First-principles data

formula & method & remark & adsorption energy from the isolated gas-phase atom, surface-incorporated or rearranged configuration [eV] \\
\hline
one adsorbed Ir atom at an A-type step (square microfacet) of Ir(111) with an alternating Ir–In step edge & r2SCAN+rVV10 & this method missed its lab check on metal adatoms; the added element's arrangement is assumed; one such structure, met by chance & -7.942 \\
a single Ru adatom on Cu(100) with Ti in a quarter of its top layer & DFT (PBEsol) & the same calculation in r2SCAN+rVV10 missed its lab check on metal adatoms; the added element's arrangement is assumed; one such structure, met by chance & -6.955 \\
single Ir adatom on 4H-SiC(0001), with one H on each top Si atom & r2SCAN+rVV10 & this method missed its lab check on metal adatoms; one such structure, met by chance & -4.748 \\
one adsorbed Rh atom at an A-type step (square microfacet) of Rh(111) with an alternating Rh–Mg step edge & DFT (PBEsol) & the same calculation in r2SCAN+rVV10 missed its lab check on metal adatoms; the added element's arrangement is assumed; one such structure, met by chance & -6.927 \\
isolated Ru adatom at the A step of stepped Ru(0001), the step having a square microfacet and Ti in every third edge site & DFT (PBEsol) & the same calculation in r2SCAN+rVV10 missed its lab check on metal adatoms; the added element's arrangement is assumed; one such structure, met by chance & -7.721 \\
a single Ir adatom on Mo(110), with half a layer of O in threefold hollows (2×1) & r2SCAN+rVV10 & this method missed its lab check on metal adatoms; one such structure, met by chance & -6.236 \\
one adsorbed Al atom at a B-type step (triangular microfacet) of Al(111) with an alternating Al–In step edge & r2SCAN+rVV10 & this method missed its lab check on metal adatoms; the added element's arrangement is assumed; one such structure, met by chance & -3.709 \\
a single Ru adatom on two layers of pseudomorphic Pd on W(110) & r2SCAN+rVV10 & this method missed its lab check on metal adatoms; the added element's arrangement is assumed; one such structure, met by chance & -4.633 \\
isolated Ir atom on pristine Pnma-NiSi(010) (b < a, c) & r2SCAN+rVV10 & this method missed its lab check on metal adatoms; the thin slab distorts; the surface is metastable, as it has a lower form; one such structure, met by chance & -8.393 \\
single copper adatom on one pseudomorphic layer of Cu on Ta(110) & r2SCAN+rVV10 & this method missed its lab check on metal adatoms; probably depends on the cell's size; the added element's arrangement is assumed; one such structure, met by chance & -4.099 \\
single C adatom on one-layer MoS2 & r2SCAN+rVV10 & not checked against measurements; one such structure, met by chance & -4.429 \\
a single Ru adatom at an A step (with a square microfacet) of Ag(111) & r2SCAN+rVV10 & this method missed its lab check on metal adatoms; one such structure, met by chance & -3.960 \\